formula  symmetry  theory  shear modulus [GPa]  modulus of elasticity [GPa]
intermetallic ZrRhSn  F-43m, No. 216  DFT (r2SCAN)  35  96
HgPt2Se2S2  P2/m  r²SCAN+rVV10  25  63
BaAs2O6  C2  r²SCAN+rVV10  32  82
SrMgAl4C4 (strontium magnesium aluminum carbide)  P2/m, No. 10  DFT (r2SCAN)  97  234
Ca3Sc4O8  P4332  DFT (r2SCAN)  90  222
Li5RhN4 (lithium rhodium nitride)  P4/m, No. 83  DFT (r2SCAN)  82  194
intermetallic CoGa  R-3m, No. 166  DFT (r2SCAN)  81  209
NiCoZrYSb2  R3m, No. 160  DFT (r2SCAN)  72  180